Simulation summary

r2SCAN+rVV10 gives orthorhombic Sr$_2$CdAs$_2$ [Cmc2$_1$] a shear elastic modulus of 28 GPa and an elastic modulus of 69 GPa. DFT-r2SCAN gives monoclinic GaHf$_6$N$_3$ [P2$_1$/m] a magnetic moment per atom of 0.00 μB/atom. r2SCAN+U+rVV10 predicts that Cu6Mn9O20 [Cm] (remark: the magnetic order is undecided) has a largest site-resolved magnetic moment of 3.44 μB, a μ_0M_s of 0.94 T, an abs((N_↑ − N_↓)/(N_↑ + N_↓)) at E$_F$ of 100 % and a FM stabilisation energy against the most favourable competing order of -11 meV per magnetic atom. DFT-r2SCAN predicts that tetragonal ZnNi$_2$O$_4$ [I4$_1$/a] has an incompressibility of 199 GPa. r2SCAN+rVV10 gives Ca2FeH6 [Fm-3m] a volume per atom of 9.3 Å^3/atom. DFT-r2SCAN predicts that orthorhombic La$_3$SnSi [Cmmm] has a theoretical density of 5.99 g/cm^3, a signed distance to the hull of all other phases (positive above) of 57 meV/atom, a cohesive energy per atom of 4.70 eV/atom and a N(E$_F$) of 0.69 per eV per atom. DFT-HSE06 gives monoclinic CoC$_6$H$_2$O$_4$N$_2$·4H$_2$O [C2/c] a theoretical bandgap energy of 3.40 eV. DFT-r2SCAN gives the (110) surface of Ni4GeB [C2/c] (no spin) a WF of 4.79 eV. DFT-r2SCAN gives rhombohedral Zn$_2$ScSbO$_6$ [R3] an enthalpy of formation of -2.18 eV/atom. DFT-r2SCAN predicts that orthorhombic Li$_2$MgH$_4$ [Pbam] has an average H$_2$ desorption energy for complete release of 1.28 eV per molecule and a theoretical weight loss on complete H$_2$ release of 9.55 %. DFT-r2SCAN gives beta-GaO(OH) [Pmn21] an electronic contribution to the dielectric constant from r2SCAN of 3.66. DFT-PBEsol gives the (010) face of FeB-type thorium monosilicide a γ$_{surf}$ of 1.34 J/m^2. DFT-HSE06 predicts that triclinic SrWN$_3$ [P1] has a theoretical min. direct gap of 2.22 eV. DFT-r2SCAN gives the (110) face of zinc-blende magnesium selenide [F$\bar{4}$3m] a γ$_{surf}$ of 0.54 J/m^2. DFT-r2SCAN predicts that the (311) surface of FeGe [C2/m] has a WF of 4.41 eV. DFT-r2SCAN predicts that BeCdSi2P4 [I-42m] has a theoretical density of 3.34 g/cm^3, a signed distance to the hull of all other phases (positive above) of 77 meV/atom and a cohesive energy per atom of 3.76 eV/atom.